- InBPAs in P3m1, No. 156: PBE density of states within about 0.2 eV of the Fermi level 0.066 states/eV per atom
- ScBN2 in Pna2_1, No. 33, pressure: 5 GPa: r²SCAN volume 8.9 Å³ per atom